Compound, System, Functional, Remark, Shortest bond from adsorbate Mo to surface Mo [Å], Smallest bond length between I of the adsorbate and Mo of the surface [Å], Smallest bond length between O of the adsorbate and Mo of the surface [Å], Longest Mo-I bond length in the adsorbate [Å], Longest Mo-O bond length in the adsorbate [Å]
MoO₂I₂ adsorbed on I-precovered Mo(110) with 5.3 I atoms per nm², slab cell with a surface area of 1.12 nm², rev-vdW-DF2, "the layer rearranges into a higher form than its reference, and a lower one may exist", 2.46, 2.90, 2.02, 2.79, 2.21